Computed values

tetragonal HfSiO4 (space group I41/amd, tetragonal), Hf-site Y (Y_Hf), charge 0, spin 1/2, about C1 symmetry, nucleus: O with 1 Si at 1.60 Å, 1 Hf at 2.14 Å and 1 Y at 2.36 Å, 2.45 Å from the atom with the most spin by DD-PBE0 on HSE06 geometries (remark: the defect's images may have set the spin's place) => isotropic ¹⁷O HFCC -4.02 MHz, electron–nuclear dipolar coupling constant T for ¹⁷O (A∥ = A_iso + 2T) -12.9 MHz, ¹⁷O nuclear quadrupole coupling e²Qq/h 3.63 MHz, spin density integrated over the atom's Voronoi cell 0.071 electrons
wurtzite InN (space group P63mc), Li on In's site by r2SCAN with HSE06 band edges + a hydrogenic model with r2SCAN's band mass (remark: an unsure finite-size correction; this method missed its lab check) => (+2/+1) defect level above the top of the valence band 0.66 eV, (+2/+1) defect level below the bottom of the conduction band 0.02 eV, (+1/0) defect level above the top of the valence band 0.67 eV, (+1/0) defect level below the bottom of the conduction band 0.01 eV
Si atom adsorbed on the Si-terminated (101) surface of MoSi2 (space group C11b), unreconstructed surface, lowest-energy termination by r2SCAN (remark: this method missed its lab check on pure metals' adatoms; this ideal face wouldn't be stable in equilibrium) => migration barrier along [010] 0.31 eV, migration energy Em for motion across [010] 0.57 eV
4H-SiC (space group P63mc), S on C's site next to vanadium (V, which isn't a vacancy) on Si's site, 4H polytype, charge 0, spin 3/2, on the quasi-cubic site of C and the quasi-cubic site of Si, about Cs symmetry, nucleus: S with 3 Si at 2.17 Å and 1 V at 2.30 Å, part of the defect, 2.3 Å from the atom with the most spin by PBEsol on HSE06 geometries (remark: the isotropic part lacks core polarization) => ³³S hfcc a_iso -7.12 MHz, anisotropic ³³S hyperfine parameter b (A∥ = a + 2b) -0.26 MHz
MnCl2(10-14), reaction Mn* + Cl* + HNMe2(g) → Mn(NMe2)* + HCl(g) at a top Mn atom (originally bonded to 5 Cl), 1.58 nm² cell by rev-vdW-DF2//r2SCAN+rVV10 (remark: not checked against measurements) => ligand-uptake reaction energy 0.88 eV
gas-phase dissociative electron attachment e⁻ + AsMe2(OiPr) → AsMe2 + OiPr⁻ by ωB97M-V//ωB97X-D3(BJ) (remark: not checked against measurements) => thermochemical threshold at 0 K 1.38 eV
Ni(CH2CHCH2)Cp adsorbed on Ni-terminated δ-Ni2Si(100) (axes b < a < c) precovered with 5.7 CH3 per nm², simulation cell of 1.05 nm² in the surface plane by rev-vdW-DF2 => minimum bond length from adsorbed-species carbon to surface nickel 2.17 angstrom, maximum Ni–C bond distance in the adsorbate 2.16 angstrom, maximum C–C bond distance in the adsorbate 1.46 angstrom
amorphous InGaZnO4 with 6.9 OH groups/nm², Si atom (in C8H23N2Si; bonded to 2 H and 2 N, and to O of the surface) of reacted SiH2(NEt2)2 (turned into C8H23N2Si (with H from the slab, on Ga and O)), at a coverage of 0.43/nm² by HSE06 ΔSCF on r2SCAN+rVV10 geometries (remark: its lab check passed, but had no case like this; one small patch, and a learned potential made the glass; the surface is metastable, as it has a lower form; other products may be lower) => Si 2p3/2 binding energy (referenced to the vacuum level of the adsorbate-free surface, calibrated to one measured line) 106.20 eV
amorphous Si2N2O with 1.7 NH2, 3.4 OH and 3.4 NH per nm², etch step (*N)(*O)2Si(NH2) + HF(g) + NH3(g) → (*N)(*O)SiF(NH2) + *OH + NH3(g) (HF breaking the Si-O back bond, with NH3 as the proton's relay), at the Si that starts bonded to O at 1.63, O at 1.64, N at 1.71 and N at 1.72 Å, whose 1.63 Å bond breaks, 1.18 nm² cell by rev-vdW-DF2//r2SCAN+rVV10 (remark: r2SCAN+rVV10 missed its lab check on barriers; a higher saddle may lie on the way; its edge-sharing tetrahedra may be unusually reactive; one patch of a glass that a learned potential made; one site of one small amorphous model; the saddle covers only a later part of the step; the saddle covers only part of the step; the surface is metastable, as it has a lower form) => backward barrier from the surface-bound products 0.62 eV
Ta(CH3O)4(NH)(ads) → Ta(CH3O)4(ads) + NH(ads) on ε-TaN(10-11) (N termination) by harmonic transition-state theory on r2SCAN+rVV10//rev-vdW-DF2 (remark: the same calculation in rev-vdW-DF2 missed its lab check on barriers) => log₁₀ of the forward rate constant kf (s⁻¹) at 200 °C 9.8, log₁₀ of the forward rate constant kf (s⁻¹) at 300 °C 10.4, log₁₀ of the forward rate constant kf (s⁻¹) at 400 °C 10.9, log10 of the backward rate constant in site⁻¹ s⁻¹ at 300 °C and unit coverages 1.4
aqueous cleavage of the Si-Si bond of SiH(OSiH3)2-SiH3 (a cluster model of silicon's native oxide) by HF2⁻ with NH4⁺, associative mechanism, 3 additional explicit waters, preformed etchant complex at 1 mol/L by r2SCAN-D4/SMD//B3LYP-D4 (remark: this method missed its lab check) => reactant-complex free energy at 25 °C, referenced to the free reactants 38.5 kJ mol⁻¹, relative Gibbs free energy of TS1 (Si-F bond forming and 2 H transfers, 25 °C, separated reactants set to zero) 49.2 kJ mol⁻¹, ΔG(separated reactants → intermediate adduct) at 25 °C 32.6 kJ mol⁻¹, free energy of the second transition state (Si–Si bond breaking, 2 hydrogen transfers) with respect to the isolated reactants at 25 °C 71.6 kJ mol⁻¹, product-complex free energy at 25 °C, referenced to the free reactants -110.5 kJ mol⁻¹
a-GaZnO (Ga:Zn = 1:2), O atom (of a hydroxyl; neighbours Ga at 1.90 Å (which has 4 O), Ga at 2.24 Å (5 O), Zn at 2.28 Å (4 O); H at 0.979 Å; 0.98 Å from the defect) at interstitial H (charge +1; as a hydroxyl; nearest metals Ga at 2.4 Å, Zn at 2.5 Å, Zn at 2.5 Å, Zn at 2.7 Å and Zn at 2.7 Å) by LAK on r2SCAN geometries (remark: such values missed their lab check; a learned potential made the glass; includes a lasting rearrangement of the glass; the sign means little, as η is near 1) => ¹⁷O quadrupolar coupling constant C_Q -5.93 MHz, quadrupolar asymmetry parameter ηQ 0.83
silicon vacancy (V_Si) in the vicinity of the Si(001)-Si3N4 interface, depth 3.8 Å in Si (interface 1), site coordinated by 4 Si by HSE06 (remark: one site in one model; this method missed its lab check) => isotropic hyperfine coupling constant A_iso of the 29Si nucleus with the most spin density, charge state +1 -277.8 MHz
α-cristobalite SiO2(101) surface with a coverage of 4.9 F/nm², etch step (*O)3SiF + ClF3(g) → (*O)2SiF2 + *OClF2 (ClF3 breaking the Si-O back bond), periodic slab with a lateral area of 1.63 nm² by r2SCAN+rVV10 (remark: not checked against measurements) => reaction energy E_rxn of product formation at the best site located, referenced to infinitely separated reactants -0.34 eV
reaction Co(CH3CH(CH3)NCHCHNC(CH3)CH3)(iPr-dad)* → Co(iPr-dad)* + CH3CH(CH3)NCHCHNC(CH3)CH3* on Al/Co-terminated CoAl(110), iPr-dad: 1,4-diisopropyl-1,4-diazabutadiene by rev-vdW-DF2 (remark: this method missed its lab check; the program warned about an electronic state; the barrier may be far too high, as the path may not begin at the reactant's lowest pose) => activation energy from the adsorbed reactant 1.08 eV
thermal ALD of HfSi on Si-terminated HfSi(210) (axes b < c < a) from HfCp2Cl2, then Si2Cl6, then H2, doses: 10 Pa for 2 s then 100 Pa for 10 s then 100 Pa for 10 s, with 5 s purges by a mean-field microkinetic model on r2SCAN+rVV10//rev-vdW-DF2 (worse than guessing on published processes) (remark: this model missed its lab check; the model has no sink for the precursor's carbon, so any that stays limits growth; some by-products' volatility is assumed; no growth of HfSi; that may be false, as this functional puts deposition too far uphill) => net Hf GPC at 400 °C 0.00 atoms/nm², net Si GPC at 400 °C 0.00 atoms/nm²